Computed values

PdGa (space group P213) by r2SCAN → total solar absorptance of a smooth, flat surface 42 %, LSPR quality factor −ε′/ε″ (λ = 633 nm) 0.00, reflectance at 633 nm 56 %, visible light transmission (VLT) at 10 nm film thickness 17 %, polarised reflectance contrast ΔR at 633 nm 0 points, ωp,mid/ωp,max (principal values) 1